r²SCAN run on SnPd₂Ge in P2₁/c, monoclinic finished: heat of formation = -0.5 eV atom⁻¹
r2SCAN+rVV10 run on InHoTl₂I₆ in R3, rhombohedral (remark: 4f levels left out) finished: ΔE_hull = 49 meV atom⁻¹, theoretical density = 5.46 g/cm³, formation enthalpy with spin-orbit coupling = -0.947 eV atom⁻¹
r²SCAN run on ZrBa₅N₄F₂ in Amm2, orthorhombic finished: number of electrons in occupied 2p states per F atom = 5.7, band center ε_2p − E_VBM of occupied F states = -6.00 eV
r²SCAN run on Ag₂SO₃ in P2₁/c, monoclinic finished: number of electrons in occupied 4d states per Ag atom = 9.9, band center ε_4d − E_VBM of occupied Ag states = -2.44 eV, number of electrons in occupied 3p states per S atom = 2.1, band center ε_3p − E_VBM of occupied S states = -6.74 eV, number of electrons in occupied 2p states per O atom = 4.9, band center ε_2p − E_VBM of occupied O states = -4.42 eV
r²SCAN run on AlSrSi in P-6m2, hexagonal finished: nearest-neighbour Al–Si distance = 2.46 Å, nearest-neighbour Sr–Si distance = 3.42 Å
r²SCAN run on Bi₂InPt₂ in P2₁/m, monoclinic finished: imaginary part of the interband dielectric function at 3 eV = 12, imaginary part of the interband dielectric function at 5 eV = 6.7
r2SCAN+rVV10 run on Zn₂BaK₂S₄ in C2/m, monoclinic finished: nearest-neighbour Zn–S distance = 2.27 Å, nearest-neighbour Ba–S distance = 3.09 Å, nearest-neighbour K–S distance = 3.24 Å
r²SCAN run on ScAgAuIn in F-43m finished: average Bader charge of Sc = 1.60 e, average Bader charge of Ag = -0.58 e, average Bader charge of Au = -1.31 e, average Bader charge of In = 0.30 e
r²SCAN run on Y2MgC in P63/mmc finished: resistivity–mean free path product along the worst axis = 55.2 ×10⁻¹⁶ Ω m²
r²SCAN run on Sc4C2TeS in P-6m2 finished: carbon electric field gradient (V_zz) = 0.31 ×10²¹ V/m², carbon electric field gradient (EFG) asymmetry parameter = 0.00, tellurium electric field gradient (V_zz) = 1.95 ×10²¹ V/m², tellurium electric field gradient (EFG) asymmetry parameter = 0.00, sulfur electric field gradient (V_zz) = 1.43 ×10²¹ V/m², sulfur electric field gradient (EFG) asymmetry parameter = 0.00
r²SCAN run on Pd2CuSi4 in R-3m finished: palladium 4d density of states at the Fermi energy per eV per palladium atom = 0.17, copper 3d density of states at the Fermi energy per eV per copper atom = 0.11, silicon 3p density of states at the Fermi energy per eV per silicon atom = 0.33
r²SCAN run on CuTl₂AsO₄ in P2₁/c, monoclinic finished: ΔE_hull = 19 meV atom⁻¹, E_coh per atom = 3.86 eV atom⁻¹, theoretical density = 7.32 g/cm³, formation enthalpy with spin-orbit coupling = -1.036 eV atom⁻¹
r2SCAN+rVV10 run on C₂₂H₂₀CuN₄O₆ in P-1, triclinic finished: ΔE_hull = 260 meV atom⁻¹, E_coh per atom = 5.04 eV atom⁻¹, theoretical density = 1.68 g/cm³
r²SCAN run on Ru₂CaBaGe₂ in P4mm, tetragonal finished: reflectance dip wavelength = 420 nm, minimum reflectance of the dip = 35 %
r2SCAN+rVV10 run on SnInSb in P3m1, trigonal finished: bulk elastic modulus = 42 GPa
r²SCAN run on InNi₂As in Pbcm, orthorhombic finished: second-order elastic constant C11 = 155 GPa, second-order elastic constant C12 = 120 GPa, second-order elastic constant C13 = 101 GPa, second-order elastic constant C22 = 171 GPa, second-order elastic constant C23 = 111 GPa, second-order elastic constant C33 = 189 GPa
r²SCAN run on Na₂S₂O₅ in P2₁/c, monoclinic finished: electron effective mass at 7° from the normal to the bc plane = 1.8 m0, effective electron mass in the b direction = 2.4 m0, electron mass 7° off the c-axis = 6.5 m0
r²SCAN run on CrInMgS₄ in Imma, orthorhombic finished: largest spin magnetic moment in an atom-centered sphere = 2.79 Bohr magnetons, stabilization energy of the best altermagnetic state over the best competing magnetic state = -27 meV per magnetic atom
r²SCAN run on Ca2NiPt3Ge4 in P-4m2 finished: average Bader volume per Ca atom = 13.5 Å³, average Bader volume per Ni atom = 15.2 Å³, average Bader volume per Pt atom = 24.6 Å³, average Bader volume per Ge atom = 16.6 Å³
r²SCAN run on GaTi₅ in P-62m, hexagonal finished: Re ε_r at 633 nm wavelength = -3.1, ε_2 at 633 nm = 24
r2SCAN+rVV10 run on Cr₃Tl₂Te₆ in C2/m, monoclinic finished: average Bader charge of Tl = 0.49 e, average Bader charge of Cr = 1.00 e, average Bader charge of Te = -0.66 e
r²SCAN run on Al₉Ir₃Sc₂ in Cmcm, orthorhombic finished: DOS at the Fermi level (SOC included) = 0.32 per eV per atom, E_coh (SOC) = 5.14 eV atom⁻¹
r2SCAN+rVV10 run on Ga₂RaTe₄ in I422, tetragonal finished: number of electrons in occupied 4s states per Ga atom = 1.1, band center ε_4s − E_VBM of occupied Ga states = -6.38 eV, number of electrons in occupied 4p states per Ga atom = 1.9, number of electrons in occupied 5s states per Te atom = 1.7, band center ε_5s − E_VBM of occupied Te states = -10.25 eV, number of electrons in occupied 5p states per Te atom = 4.6
r2SCAN+rVV10 run on PtAgTe₄ in P2/m, monoclinic finished: second-order elastic constant C44 = 28.5 GPa, second-order elastic constant C55 = 26.7 GPa, second-order elastic constant C66 = 40.0 GPa, second-order elastic constant C15 = -1.2 GPa, second-order elastic constant C25 = 16.7 GPa, second-order elastic constant C35 = -12.1 GPa
r2SCAN+rVV10 run on Bi₃Ba₄NaO in I4/mcm, tetragonal finished: nearest-neighbour Ba–O distance = 2.54 Å, Bi–Bi nearest-neighbor distance = 3.09 Å, nearest-neighbour Na–Bi distance = 3.46 Å, nearest-neighbour Ba–Bi distance = 3.62 Å
r2SCAN shifted to the HSE06 gap run on CsNa2TlF6 in R3 finished: long-wavelength refractive index = 1.49, high-frequency dielectric constant = 2.23, RI at 589 nm = 1.51, birefringence in the long-wavelength limit = 0.005, 589 nm birefringence = 0.006, Abbe number = 50
r²SCAN run on PdIrGe₂ in Pmc2₁, orthorhombic finished: average Bader volume per Ir atom = 18.7 Å³, average Bader volume per Pd atom = 16.9 Å³, average Bader volume per Ge atom = 13.9 Å³
r²SCAN run on GaIn₁₀Mg₄ in I4/m, tetragonal finished: hyperbolic bandwidth = 0.00 eV, mean imaginary part of the interband dielectric function from 800 to 2500 nm = 76
r2SCAN+U run on AmCr₂LaO₆ in Pmc2₁, orthorhombic finished: total magnetic moment per atom = 0.6 Bohr magnetons per atom
r²SCAN run on Zn₄Cu₅Sr₂ in Fmmm, orthorhombic finished: average Bader volume per Sr atom = 18.9 Å³, average Bader volume per Cu atom = 17.8 Å³, average Bader volume per Zn atom = 17.5 Å³
r2SCAN+U+rVV10 run on FeNaI₄ in I-4, tetragonal finished: nearest-neighbour Fe–I distance = 2.57 Å, nearest-neighbour Na–I distance = 3.05 Å
r²SCAN run on Y2ScZnC in P4/mmm finished: C_abs/V of a small sphere in water (400–700 nm) = 15 μm²/μm³, C_abs/V of a small sphere in water (700–1350 nm) = 6.6 μm²/μm³